DFT results

RuTiAl (I4mm), +6.75% shear strain between [110] and [001] by PBEsol => density of states within about 0.2 eV of the Fermi level 1.193 states/eV per atom, mean Fermi velocity 1.920 10⁵ m/s, largest spin moment on one atom 0.000 μB, energy relative to the unstrained cell 19.60 meV/atom, shear stress 6.068 GPa
IrMnMoNi (#47) by r2SCAN-L (remark: doubtful) => density of states within about 0.2 eV of the Fermi level 0.548 states/eV per atom, mean Fermi velocity 3.857 10⁵ m/s, spin polarisation near the Fermi level -21.98 %, largest spin moment on one atom 2.648 μB
As₂BaCuSr (#36) by HSE12s+SOC (remark: doubtful: this method may have relaxed the cell to another structure than the given one) => density of states within about 0.2 eV of the Fermi level 0.547 states/eV per atom
CuGaSn (#216), at the lattice parameters of NiGaSn by HSE06 => density of states within about 0.2 eV of the Fermi level 0.265 states/eV per atom, mean Fermi velocity 13.53 10⁵ m/s
BaCrF₆ (#166), pressurized to 4 GPa by LDA => density of states within about 0.2 eV of the Fermi level 0.860 states/eV per atom, spin polarisation near the Fermi level 100 %, largest spin moment on one atom 1.767 μB
Mg2PtCu (Cmmm), on the lattice of Mg2PtPd by r2SCAN => density of states within about 0.2 eV of the Fermi level 0.315 states/eV per atom, Drude plasma energy (mean over directions) 7.011 eV, resistivity times mean free path, ρλ (mean over directions) 10.16 10⁻¹⁶ Ω m²
ZrSi2 (Cmcm) by HISS => density of states within about 0.2 eV of the Fermi level 0.214 states/eV per atom
F₆NiRh (#148), (0001) biaxial strain, ε = -1.2% by PBEsol => density of states within about 0.2 eV of the Fermi level 0.784 states/eV per atom, spin polarisation near the Fermi level -55.02 %, largest spin moment on one atom 1.741 μB, energy relative to the unstrained cell 0.631 meV/atom, mean in-plane stress, positive in tension -0.659 GPa
SiTaTi (#139), at the lattice parameters of ZrTiSi by r2SCAN+SOC => density of states within about 0.2 eV of the Fermi level 0.630 states/eV per atom
Sr4La2AlInO2 (I4/mmm), on the lattice of Ca4La2AlInO2 by vdW-DF-C09 => density of states within about 0.2 eV of the Fermi level 0.430 states/eV per atom
CaSb₂Zr (#160) by optB86b-vdW => density of states within about 0.2 eV of the Fermi level 0.315 states/eV per atom, mean Fermi velocity 5.181 10⁵ m/s
AuGeLa₂ (#38) by optB88-vdW => density of states within about 0.2 eV of the Fermi level 0.820 states/eV per atom, mean Fermi velocity 2.425 10⁵ m/s
Pt7Ni2 (P-31m), +2.4% biaxial strain in the (11-20) plane by optB86b-vdW => density of states within about 0.2 eV of the Fermi level 1.655 states/eV per atom, spin polarisation near the Fermi level -42.54 %, largest spin moment on one atom 0.886 μB
AgFeNi₂ (#166) by HSE06 => density of states within about 0.2 eV of the Fermi level 0.336 states/eV per atom, spin polarisation near the Fermi level -37.21 %, largest spin moment on one atom 3.412 μB
Ga₂LaPt₂Sc (#164) by optB88-vdW => density of states within about 0.2 eV of the Fermi level 0.621 states/eV per atom
Al3Zr (P4/mmm) by SCAN+rVV10 => density of states within about 0.2 eV of the Fermi level 0.670 states/eV per atom
CoHfZn (#63) by HSE06 => density of states within about 0.2 eV of the Fermi level 0.355 states/eV per atom
AlSnY₆ (#123), at the lattice parameters of Sc₆AlSn by r2SCAN => density of states within about 0.2 eV of the Fermi level 0.958 states/eV per atom
ZrTaVSi6 (P2) by SCAN+rVV10 => density of states within about 0.2 eV of the Fermi level 0.254 states/eV per atom
NbNiGe (I4/mmm) by r2SCAN => density of states within about 0.2 eV of the Fermi level 0.688 states/eV per atom, Drude plasma energy (mean over directions) 3.056 eV, Drude plasma energy (in the basal plane) 2.677 eV, Drude plasma energy (along c) 3.700 eV, resistivity times mean free path, ρλ (mean over directions) 15.94 10⁻¹⁶ Ω m², resistivity times mean free path, ρλ (in the basal plane) 20.20 10⁻¹⁶ Ω m²
AgScSiSn (#47) by LAK => density of states within about 0.2 eV of the Fermi level 0.412 states/eV per atom, mean Fermi velocity 6.897 10⁵ m/s
V4PdZn (P4/mmm) by r2SCAN => density of states within about 0.2 eV of the Fermi level 0.981 states/eV per atom
MnPPd₅ (#123) by PBEsol => density of states within about 0.2 eV of the Fermi level 0.288 states/eV per atom, spin polarisation near the Fermi level 48.50 %, shear modulus (Hill average) 71.65 GPa, Young's modulus (Hill average) 190.7 GPa, elastic constant C11 265.6 GPa, elastic constant C12 171.1 GPa
Al₂PdPt (#123) by LDA => density of states within about 0.2 eV of the Fermi level 0.328 states/eV per atom, mean Fermi velocity 9.347 10⁵ m/s